DFT results

We ran r²SCAN+rVV10 on antipolar orthorhombic (Pbca) Hf0.5Zr0.5O2 with Mg on 3.12% of the cation sites and compensating vacancies on 1.56% of the O sites (clamped to the polar phase's (001) plane at -2% biaxial strain, in its own lowest orientation, one quasi-random Zr16Hf15MgO63 cell) and found that its mean qB(Mg) is 1.77 e, its mean qB(Hf) is 2.72 e, its mean qB(Zr) is 2.69 e and its mean qB(O) is -1.36 e.